Computed values

1. amorphous InGaZnO₄, Ga atom (bonded to 3 O and 1 H; to 4 O without the defect; 1.75 Å from the defect) at an O vacancy holding two H (charge +2; as one H on metal and a hydroxyl; the missing O was bonded to 2 Ga and 1 Zn; nearest metals Ga at 1.8 Å, Ga at 1.9 Å, Zn at 2.5 Å, Zn at 3.9 Å and Ga at 3.9 Å): LAK on r2SCAN geometries (remark: such values missed their lab check; a learned potential made the glass) quadrupole coupling C_Q of ⁷¹Ga 26.9 MHz